Computed values

Compound & Space group & System & Theory & Result \\
\hline
ZnSc$_{2}$SnO$_{6}$ & R3 & on the lattice of ZnIn2SnO6 & DFT (LDA) & calculated smallest direct gap 2.932 eV \\
Ga2TeSe & - & sheet & GW (G0W0 from HSE06) & calculated smallest direct gap 2.988 eV \\
NiPtO$_{4}$ & P-3m1 & -3% uniaxial strain along [0001] & r²SCAN+rVV10 & calculated smallest direct gap 0.686 eV \\
Pb$_{5}$Se$_{2}$Te$_{3}$ & Immm & - & hybrid DFT (HSE06) & calculated smallest direct gap 0.964 eV \\
Ba2TlNbO6 & R-3 & +1.6% uniaxial strain along [0001] & hybrid DFT (HSE06) & calculated smallest direct gap 3.907 eV; energy relative to the unstrained cell 1.944 meV/atom; uniaxial stress, positive in tension 2.606 GPa \\
As$_{2}$S$_{2}$Se & R-3m & - & HSE06+D3(BJ) & calculated smallest direct gap 1.305 eV \\
C2HCl5 & Pnma & +0.8% uniaxial strain along [001] & DFT (LDA) & calculated smallest direct gap 4.432 eV \\
CsLaCdSe$_{3}$ & Cmcm & - & DFT (r2SCAN) & calculated smallest direct gap 2.596 eV \\
MgNa$_{2}$SnS$_{4}$ & I-4 & on the lattice of MgNa2SnSe4 & MGGAC & calculated smallest direct gap 3.361 eV \\
SrCaFeN$_{2}$ & C2/m & - & hybrid DFT (HSE06) & calculated smallest direct gap 2.242 eV; largest spin moment on one atom 3.220 μB \\
Ca3AlO4F & I4/mcm & - & hybrid DFT (HSE06) & calculated smallest direct gap 6.840 eV \\
CdGa$_{4}$P$_{4}$Se & R3m & on the lattice of CdIn4P4Se & hybrid DFT (HSE06) & calculated smallest direct gap 0.733 eV \\
C$_{7}$H$_{6}$FN$_{3}$O$_{4}$S$_{2}$ & P1 & +1.2% biaxial strain in the (001) plane & rVV10 & calculated smallest direct gap 3.432 eV \\
C12O12Ru4S4 & I-43m & - & TASK & calculated smallest direct gap 3.249 eV \\
KLaI$_{4}$ & P4/mmm & - & RS-DDH & calculated smallest direct gap 3.900 eV \\
In3AlGaP2As3 & Pm & -2.4% uniaxial strain along [001], other dimensions held & hybrid DFT (HSE06) & calculated smallest direct gap 1.202 eV; energy relative to the unstrained cell 6.169 meV/atom; uniaxial stress, positive in tension -3.385 GPa \\